Computed values

We ran PBEsol on the (110) surface of thortveitite-type Mg2As2O7 (C2/m) (15.5 Å film) and found that its electron affinity (EA) is 4.43 eV.
When the (11-20) facet of ordered In0.25Ga0.75P (P3m1) (thickness t = 9.9 Å) is calculated with HSE06@PBE, the electron affinity (EA) is 3.63 eV.
When an ultrathin sheet of ordered Mo0.5W0.5S2 is calculated with revPBE, the electron affinity (EA) is 3.80 eV.
We ran PBEsol on the (110) facet of ordered Sc0.5In0.5N (P4/mmm) (thickness t = 4.5 Å) and found that its electron affinity (EA) is 3.80 eV.
We ran LDA on the (11-20) facet of HgZnSeTe (R3m) (thickness t = 4.3 Å) and found that its electron affinity (EA) is 4.14 eV.
When an ultrathin sheet of 2H-WSSe (P63mc) (number of layers: 1) is calculated with MS2 (remark: doubtful), the electron affinity (EA) is 3.33 eV.
When the (100) surface of Li3PS4 (I-42m) (8.3 Å film) is calculated with PBE0@PBE, the electron affinity (EA) is 2.90 eV.
When a neutral tellurium-site vacancy (site 5 of 6) in a sheet of Bi3SbTe6 (20-atom supercell) is calculated with HSE06@PBE (remark: doubtful), the electron affinity (EA) is 4.20 eV.
We ran PBEsol+D3(BJ) on a sheet of Sb2SSeTe (P21/m) (2 layers) and found that its electron affinity (EA) is 4.67 eV.
We ran PBEsol on the (10-10) facet of Cd3SSe2 (P-3m1) (thickness t = 3.4 Å) and found that its electron affinity (EA) is 4.56 eV.
We ran PW91 on an ultrathin sheet of SnGeBi4Te8 (C2/m) (number of layers: 1) and found that its electron affinity (EA) is 4.04 eV.
When the (0001) facet of hexagonal lanthanum oxide (thickness t = 12.1 Å) is calculated with PBEsol, the electron affinity (EA) is 1.54 eV. In the lab, La2O3 (P-3m1) shows an electron affinity of 1.9 eV.
We ran rev-vdW-DF2 on an ultrathin sheet of SnGeSSe (Pmc21) (2-layer slab) (remark: doubtful) and found that its electron affinity (EA) is 4.22 eV.
When an ultrathin sheet of PbFI (+1.5% in-plane biaxial strain) is calculated with HSE06, the electron affinity (EA) is 4.13 eV.
When an ultrathin sheet of 10H-lead iodide (2-layer slab) is calculated with rev-vdW-DF2, the electron affinity (EA) is 4.06 eV.
We ran PBE0 on a neutral iridium-site vacancy (site 2 of 2) in a sheet of BiIr2NbS8 (36-atom supercell) and found that its electron affinity (EA) is 5.11 eV.
When the (001) surface of CuP2 (P21/c) (7.0 Å film) is calculated with PBE+D3(BJ), the electron affinity (EA) is 5.27 eV.
We ran PBEsol on the (110) facet of sodium carbide (I41/acd) (thickness t = 4.7 Å) and found that its electron affinity (EA) is 0.84 eV.
When the (11-20) surface of wurtzite InSb (P63mc) (4.6 Å film) is calculated with PBEsol, the electron affinity (EA) is 3.70 eV. Experimentally, InSb (F-43m) has an electron affinity of 4.59 eV (300 K).
We ran HSE06 on an ultrathin sheet of WMoS3Se (remark: doubtful) and found that its electron affinity (EA) is 4.11 eV.
We ran PBEsol on the (11-20) facet of hexagonal gallium phosphide (thickness t = 9.6 Å) and found that its electron affinity (EA) is 3.96 eV. In experiments on GaP (F-43m), the electron affinity is 4 eV (300 K).
When the (100) facet of NaAlSi (P4/nmm) (thickness t = 8.1 Å) is calculated with r2SCAN, the electron affinity (EA) is 3.22 eV.
We ran PBE on the (11-20) facet of R8 germanium (R-3) (slab thickness 12.3 Å, H-passivated) and found that its electron affinity (EA) is 3.87 eV.
We ran PBE on the (110) facet of chalcopyrite copper gallium diselenide (thickness t = 4.0 Å) and found that its electron affinity (EA) is 3.76 eV. In experiments on CuGaSe2 (I-42d), the electron affinity is 4 eV.